Simulation summary

| formula | case | method | remark | result |
|---|---|---|---|---|
| single As vacancy near where Al2O3 meets the Ga-terminated (001) face of GaAs | distance into GaAs from interface 1: 1.7 Å (upper cation-terminated (001) face of GaAs, Al2O3 overlayer) | DFT (r2SCAN) | one site in one model; a metastable level in HSE06; the defect moves or rebonds away from this site; the same calculation in HSE06 missed its lab check | ε(-2/-3) − E_VBM, GaAs 0.49 eV |
| single O vacancy near where HfO2 meets the Ga-terminated (001) face of GaAs | 1.1 Å into the amorphous HfO2 from interface 2, the lower cation-terminated (001) face of GaAs against HfO2, at a site bonded to 1 Ga + 2 Hf | hybrid DFT (HSE06) | one site in one model; a metastable level; this method missed its lab check | ε(+1/0) − E_VBM, GaAs 0.25 eV; trap depth below the GaAs conduction band edge, +1/0 transition 1.00 eV; thermodynamic charge-state transition energy (+1/0) measured from the valence band top of amorphous HfO2 2.44 eV; E_CBM(a-HfO2) − ε(+1/0) 3.11 eV |